PBE0-D3(BJ)/SMD//B3LYP-D4 gives the aqueous cleavage of the Hf-O bond of Hf(OH)3-OAl(OH)2(H2O) (a cluster model of doped or mixed HfO2) by H2O2 (keeping its O-O bond) (explicit solvation by 3 further H2O, 1 mol dm⁻³ etchant, mechanism in which the metal first coordinates the new ligand) (remark: this method missed its lab check; the change with temperature is unreliable; the metal has fewer neighbors than in many solids, so may react far more easily than its film; the metal may hold too few waters; ωB97M-V's barriers on metals are below measured ones; forms with a further bridge, which can be much lower, were left out) a log10 of the Eyring rate per bond in s⁻¹ (80 °C, 1 mol/L of etchant) of 6.4.
rev-vdW-DF2 gives the reaction SiBrI3* → SiBrI2* + I* on Si-terminated Mo3Si(110) (remark: not checked against measurements) a reaction energy (each species adsorbed separately) of -0.56 eV.
optB88-vdW//r2SCAN+rVV10 predicts that the reaction [C5H7O2]* + Ru(cymene)(chd) → [C5H7O2]Ru(cymene)* + chd (Ru(cymene)(chd) = (1,3-cyclohexadiene)(p-cymene)ruthenium) at a full inhibitor layer of acetylacetone (enol) (bound by Hacac + NH2* → C5H7O2* + NH3; 3.4 per nm²), less one molecule per cell, on a-Si3N4 with 4.3 NH2/nm² and 4.3 NH/nm² (in-plane cell area 1.16 nm²) (remark: not checked against measurements; from a constrained structure, not a true saddle; its edge-sharing tetrahedra may be unusually reactive; one patch of a glass that a learned potential made; the products lie above the transition state; the slab has a lower form) has a transition-state energy (relative to the separated reactants) of 1.38 eV.
scalar-relativistic MP2 predicts that an isolated pair of neutral Y and La atoms (lowest electronic state found, relative to the separate atoms) (remark: not checked against measurements) has an interaction energy (0.35 Å apart) of 8425.0 eV, an interaction energy (0.4 Å apart) of 5778.1 eV, an interaction energy (0.45 Å apart) of 4145.6 eV, an interaction energy (0.5 Å apart) of 3075.9 eV, an interaction energy (0.6 Å apart) of 1767.6 eV and an interaction energy (0.7 Å apart) of 1031.4 eV.
r²SCAN gives an O atom (bonded to 1 Ga and 3 Zn; to 1 Ga and 2 Zn without the defect; 3.40 Å from the defect) at an O vacancy (charge +2; the missing O was bonded to 1 In, 2 Ga and 1 Zn; nearest metals Ga at 1.9 Å, Ga at 2.0 Å, Zn at 2.1 Å, In at 2.5 Å and Zn at 3.7 Å) in a-InGaZnO4 at a low density of 5.24 g/cm³ (remark: not checked against measurements; a learned potential made the glass; includes a lasting rearrangement of the glass; without the cell's charged background, about 0.2 eV higher per unit of positive charge; with the core hole its sign may differ) an initial-state O 1s binding-energy shift (relative to its element's mean in the defect-free film) of 0.31 eV and an initial-state O 1s binding-energy shift (relative to the same atom without the defect) of 0.39 eV.
transition-state theory with Eckart tunneling on PBE0-D3(BJ)//ωB97X-D3(BJ) gives the gas-phase reaction HF + Si(CH3)(OSiH3)3 → CH4 + SiF(OSiH3)3 (second reactant: a molecular model of a methyl; surface modeled: a low-k organosilicate) (remark: not checked against measurements) a log10 of the rate constant in cm³ molecule⁻¹ s⁻¹ (100 °C, high-pressure limit) of -33.0, a log10 of the rate constant in cm³ molecule⁻¹ s⁻¹ (200 °C, high-pressure limit) of -28.9, a log10 of the rate constant in cm³ molecule⁻¹ s⁻¹ (300 °C, high-pressure limit) of -26.2 and a log10 of the rate constant in cm³ molecule⁻¹ s⁻¹ (400 °C, high-pressure limit) of -24.3.
CCSD(T)//ωB97X-D3(BJ) gives dissociative ionization of gaseous SiH(OH)2 into Si(OH)2 + H⁺ + 2 e⁻ by electron impact (remark: not checked against measurements) a thermochemical threshold energy at 0 K of 15.30 eV.
HSE gives V_O in a-In-Ga-Zn-O (In:Ga:Zn = 3:2:1) (sample #3 (174 atoms), Fermi level at the CBM, relative to ½O2) (remark: a learned potential made the glass; not checked against measurements) a formation energy at the most stable site (charge +2) of 1.93 eV and a formation energy at the most stable site (charge 0) of 2.64 eV.
r2SCAN+rVV10 gives (Ca, Si)-codoped w-AlN with Ca on 8.33% and Si on 8.33% of cation sites ((0001) thin film under 0% biaxial strain, one quasirandom Al40Ca4Si4N48 supercell) a mean Bader charge of Al of 2.50 e, a mean Bader charge of Ca of 1.42 e, a mean Bader charge of Si of 3.13 e and a mean Bader charge of N of -2.46 e.
rev-vdW-DF2 gives a bilayer of α-In2Se3-type Ga2S3 (fourfold side down) in AbBcA BaAcB stacking (sites labeled bottom to top, uppercase for anions and lowercase for cations) (remark: not checked against measurements) a valence band maximum relative to the vacuum above of -6.960 eV and a conduction band minimum relative to the vacuum above of -6.612 eV.
rev-vdW-DF2 on r2SCAN+rVV10 geometries gives one N2 molecule in a-Si:H with 10 at.% H (H12Si108 model) (lowest-energy site in one cell, centered 2.35 Å from the nearest atom of the pristine glass, shortest contact N–H 2.35 Å) (remark: not checked against measurements; a learned potential made the glass; for the intact gas, which may also react with the glass) a solution energy (from the free gas, negative if bound) of 0.07 eV.
r²SCAN gives an O atom (bonded to 1 In and 2 Ga; 3.37 Å from the defect) at an O vacancy (charge +2; the missing O was bonded to 2 Ga and 1 Zn; nearest metals Zn at 1.6 Å, Ga at 2.4 Å, Ga at 2.7 Å, Zn at 3.5 Å and Ga at 3.5 Å) in amorphous phase of In-Ga-Zn-O with 2:3:1 cation stoichiometry (remark: not checked against measurements; a learned potential made the glass; without the cell's charged background, about 0.2 eV higher per unit of positive charge; with the core hole its sign may differ) an initial-state O 1s binding-energy shift (relative to its element's mean in the defect-free film) of -0.72 eV and an initial-state O 1s binding-energy shift (relative to the same atom without the defect) of 0.00 eV.
LAK on r2SCAN geometries gives an O atom (bonded to 3 Ga and 1 Zn; to 3 Ga without the defect; 3.72 Å from the defect) at interstitial H (charge -1; as a hydroxyl; nearest metals Zn at 2.2 Å, Ga at 2.5 Å, Ga at 2.7 Å, In at 2.8 Å and Ga at 3.0 Å) in amorphous In-Ga-Zn oxide (In:Ga:Zn = 1:3:2) (remark: such values missed their lab check; a learned potential made the glass; it may ionize in a larger cell; metals trap two of the electrons, and in HSE06 such forms are almost never as stable as charge +1; includes a lasting rearrangement of the glass) a quadrupole coupling C_Q of ¹⁷O of 3.67 MHz.
r2SCAN-D4//ωB97X-D3(BJ) gives the gas-phase dissociative electron attachment e⁻ + MeOH → CH3⁻ + OH (parent molecule: methanol) (remark: not checked against measurements) a thermochemical threshold energy at 0 K of 3.74 eV.
B2GP-PLYP-D3(BJ)//ωB97X-D3(BJ) gives gaseous RuOCl2⁻ (doublet, anion of: dichlorooxoruthenium) an electronic energy of the quartet relative to the doublet of 0.26 eV.
r2SCAN on r2SCAN+rVV10 geometries predicts that one Ar atom in densified SiO2 glass (lowest-energy site in one cell, centered 2.98 Å from the nearest atom of the pristine glass, shortest contact Ar–O 3.06 Å) (remark: not checked against measurements; the glass is a bond-switching model) has a solution energy (from the free gas, negative if bound) of -0.01 eV.